Computed values

compound & case & functional & remark & energy released on binding 2 free H atoms at constant charge +2 [eV] & total energy gain from adding 2 free H atoms, with the Fermi level in the middle of the gap of amorphous HfO2 [eV] \\
\hline
O vacancy with 2 added H atoms near the amorphous HfO2/amorphous SiO2 interface & 2.0 Å into the a-HfO2 from interface 1 & HISS & one site in one model; the defect moves or rebonds away from this site; a lower structure may be missing; not checked against measurements & 4.70 & 4.70 \\